DFT results

Formula & Symmetry & Case & Theory & Remark & Result \\
\hline
tetragonal Ru$_{2}$Al$_{3}$ & I4/mmm, no. 139 & S bound to the Ru vacancy, S next to 4 Ru and 5 Al, one Al atom moved from its own site to a site of Ru, including the vacancy's formation, S taken from S2 gas, removed Ru referred to the pure element & RPBE on rescaled r²SCAN geometries & not checked against measurements & energy of solution ΔE$_{sol}$ (ZPE not included) 1.14 eV; energy of solution corrected for zero-point vibrations using r2SCAN frequencies 1.18 eV \\
tetragonal dititanium nitride & P4$_{2}$/mnm, no. 136 & He bound to the Ti vacancy, He next to 3 N, including the vacancy's formation, He taken from He gas, removed Ti referred to the pure element & r²SCAN+rVV10 on rescaled r²SCAN geometries & not checked against measurements & energy of solution ΔE$_{sol}$ (ZPE not included) 5.17 eV; energy of solution corrected for zero-point vibrations using r2SCAN frequencies 5.26 eV \\
TaN & P-6m2 & Cd on N's site, rich limits set by the pure elements or spontaneous vacancies, ignoring other compounds & optB86b-vdW on r²SCAN geometries & not checked against measurements; a structure wasn't relaxed in its final electronic state; may not be converged with the cell's size & heat of solution of bulk cadmium at the Ta-rich limit 10.82 eV; heat of solution of bulk cadmium at the N-rich limit 13.49 eV \\
tetragonal Ta$_{4}$N$_{3}$ & I4/mmm, no. 139 & Mo$_{Ta}$, vacancy-ordered rock-salt structure, the lowest of the inequivalent sites & PBEsol on r²SCAN geometries & not checked against measurements & solution energy of Mo relative to bulk Mo and bulk Ta 0.97 eV \\